Calculated properties

splitting of the Si-H bond of the SiGe model compound SiH2(GeH3)-H by the F⁻ anion in water, 3 extra explicit H2O, [etchant] = 1 M, associative pathway
functional: LC-ωPBE-D3(BJ)/SMD//B3LYP-D4
remark: this method missed its lab check
ΔGRC relative to isolated reactants (T = 25 °C): 34.6 kJ/mol
G(TS1) − G(separated reactants) for Si–F formation at 25 °C: 63.8 kJ/mol
Gibbs free energy of the intermediate (adduct) relative to the separated reactants at 25 °C: 57.9 kJ/mol
ΔG_TS2 (Si-H breaking + H transfer, T = 25 °C, relative to the free reactants): 120.2 kJ/mol
ΔG of the product complex vs. separated reactants (25 °C): -5.4 kJ/mol

Si-O bond breaking by HF(aq) in SiO2 modeled as a Si(OSiH3)(OH)2-OSiH3 cluster, 6 extra explicit H2O, [etchant] = 1 M, associative pathway
functional: PBE0-D3(BJ)/SMD//B3LYP-D4
remark: this method missed its lab check
ΔGRC relative to isolated reactants (T = 25 °C): 15.6 kJ/mol
G(TS1) − G(separated reactants) for Si–F formation at 25 °C: 61.7 kJ/mol
ΔG for forming the first intermediate, an adduct, from the separate reactants at 25 °C: 45.1 kJ/mol
ΔG(TS2, 2 H transfers) vs. separated reactants at 25 °C: 45.6 kJ/mol
relative Gibbs energy of the adduct INT2 (25 °C, separated reactants as zero): 45.1 kJ/mol
ΔG of the product complex vs. separated reactants (25 °C): 14.9 kJ/mol